Calculated properties

- amorphous InGaZnO_x (In/Ga/Zn molar ratio 2/3/1), O atom (bonded to 1 In and 2 Ga; 2.74 Å from the defect) (the lower in shift of 2 such) at interstitial H (charge -1; as H on metal; nearest metals In at 1.9 Å, In at 2.0 Å, Ga at 3.0 Å, Ga at 3.2 Å and In at 3.4 Å): DFT-r2SCAN (remark: not checked against measurements; a learned potential made the glass; the structure isn't a minimum in HSE06; usually not the lowest form at this charge; without the cell's charged background, about 0.2 eV higher per unit of positive charge; with the core hole its sign may differ) O 1s XPS binding energy shift (initial-state approximation) referenced to the mean of all O sites in the defect-free film -0.05 eV, O 1s BE shift (initial state only, same atom, defective minus pristine) -0.07 eV
- amorphous In-Ga-Zn oxide (In:Ga:Zn = 3:2:1), O atom (bonded to 1 In, 1 Ga and 1 Zn; 3.40 Å from the defect) at an O vacancy holding two H (charge +2; as one H on metal and a hydroxyl; the missing O was bonded to 1 In, 1 Ga and 1 Zn; nearest metals Zn at 1.9 Å, Ga at 1.9 Å, In at 2.3 Å, Ga at 3.3 Å and In at 3.7 Å): DFT-r2SCAN (remark: not checked against measurements; a learned potential made the glass; without the cell's charged background, about 0.2 eV higher per unit of positive charge; with the core hole its sign may differ) O 1s XPS binding energy shift (initial-state approximation) referenced to the mean of all O sites in the defect-free film 0.32 eV, O 1s BE shift (initial state only, same atom, defective minus pristine) -0.08 eV
- amorphous form of Ga2O3, O atom (bonded to 3 Ga; 3.61 Å from the defect) (the lower in shift of 2 such) at interstitial H (charge -1; as a hydroxyl; nearest metals Ga at 2.4 Å, Ga at 2.6 Å, Ga at 3.0 Å, Ga at 3.4 Å and Ga at 3.4 Å): DFT-r2SCAN (remark: not checked against measurements; a learned potential made the glass; metals trap two of the electrons; includes a lasting rearrangement of the glass; without the cell's charged background, about 0.2 eV higher per unit of positive charge; with the core hole its sign may differ) O 1s XPS binding energy shift (initial-state approximation) referenced to the mean of all O sites in the defect-free film -0.26 eV, O 1s BE shift (initial state only, same atom, defective minus pristine) -0.25 eV
- amorphous gallium-zinc oxide (1:5 Ga:Zn), O atom (bonded to 1 Ga and 3 Zn; 3.71 Å from the defect) at an O vacancy with one H 2.3 Å away (charge -1; as H on metal; the missing O was bonded to 1 Ga and 3 Zn; the metals nearest to the vacant site are Zn at 1.3 Å, Ga at 1.5 Å, Zn at 2.0 Å, Zn at 2.4 Å and Zn at 3.5 Å): DFT-r2SCAN (remark: not checked against measurements; a learned potential made the glass; metals trap two of the electrons, and in HSE06 such forms are almost never as stable as charge +1; without the cell's charged background, about 0.2 eV higher per unit of positive charge; with the core hole its sign may differ) O 1s XPS binding energy shift (initial-state approximation) referenced to the mean of all O sites in the defect-free film 0.10 eV, O 1s BE shift (initial state only, same atom, defective minus pristine) 0.05 eV